K2NiF4-type calcium orthosilicate (I4/mmm), +2% biaxial strain in (100), no Poisson relaxation by PET-OMat-S (machine-learned potential) → energy relative to the unstrained cell 9.650 meV/atom, mean in-plane stress, positive in tension 6.706 GPa
MgAg2SnS4 (I-4) by GGA-PBEsol → elastic constant C33 72.60 GPa, elastic constant C44 21.31 GPa, Poisson's ratio (Hill average) 0.383, longitudinal speed of sound in a polycrystal 4.315 km/s, transverse speed of sound in a polycrystal 1.882 km/s, elastic Debye temperature 221.8 K